DFT results

## ordered Ge0.5Si0.5S2 (space group I-4), +3% [001] uniaxial strain, lateral dimensions fixed
PET-OMat-S (machine-learned potential) results
lowest optical phonon at the zone centre (negative if imaginary): 93.04 cm⁻¹

## ruthenium iridium silicide RuIrSi4 (space group P4/mmm)
PET-OMat-S (machine-learned potential) results
volume: 16 Å³ per atom

## Sr2CaZr3O9 (space group Cmmm)
DFT (LDA) results
mean electron mass: 0.49 electron masses

## hafnium niobium titanium oxide HfNb2TiO8 (space group Pm), P = 4 GPa
DFT-PBEsol results
volume: 11 Å³ per atom

## potassium antimonide KSb2 (space group Fd-3m)
DFT (r2SCAN) results
bulk modulus: 36 GPa

## GaGeSbSe4 (space group I-4m2), P = 6 GPa
DFT (LDA) results
change in volume: -7.582 %

## 4H-ZnS (space group P63mc)
PBE+D3(BJ) results
hole mass (harmonic mean over directions): 0.392 m_e
experiment: ZnS (phase not stated): hole mass = 0.59 m_e

## Ga2Na2Se3Te (space group P3m1)
r²SCAN+D3(BJ) results
volume: 28 Å³ per atom

## Co4Sc4Ge5Si2 (space group I4/mmm)
DFT-PBE results
largest spin moment on one atom: 0.000 μB

## GeSi3O8 (space group Fmm2)
HSE06@PBE results
theoretical smallest direct gap: 6.673 eV

## ordered Cd0.5Zn0.5Te (space group P-4m2)
DFT (LDA) results
mean electron mass: 0.04 electron masses

## ordered NbAs0.5P0.5 (space group Imm2), -1% (001) biaxial strain
AM05 results
volume: 16 Å³ per atom

## AuBS2 (space group P3m1)
SevenNet-0 (machine-learned potential) results
lowest optical phonon at the zone centre (negative if imaginary): 47.61 cm⁻¹

## rubidium lanthanum ruthenium oxide RbLaRu2O6 (space group P4/mmm), with the lattice vectors of KLaRu2O6
DFT-PBE results
mean distance to the nearest neighbour: 2.116 Å
mean distance from the Rb site to its 12 nearest neighbours: 2.911 Å

## lithium iron zirconium oxide LiFeZr2O6 (space group Pmm2), P = 8 GPa
DFT-PBEsol results
volume: 12 Å³ per atom

## CaSbBr (space group Fmmm)
PET-MAD-S 1.6 (machine-learned potential) results
energy of formation: -1.3 eV per atom